| Crystal | Symmetry | Method | Result |
|---|---|---|---|
| Rb6ZnCl8 | R-3 | r2SCAN+rVV10 | energy above the hull (EAH) 66 meV per atom; cohesive energy per atom 3.23 eV/atom; ρ_calc 3.11 g/cm³ |
| Sc3ZrFe | Pnma | r2SCAN meta-GGA | minimum scandium–iron bond distance d_min 2.58 angstrom; minimum zirconium–iron bond distance d_min 2.96 angstrom |
| IrPdSb | P21/m | r2SCAN meta-GGA | density of states at the Fermi energy 0.20 per eV per atom |
| ZrFe4As2 | P42/mnm | r2SCAN meta-GGA | arsenic 4p occupation number per atom 3.9; mean energy of the filled arsenic 4p states measured from the Fermi level -5.09 eV |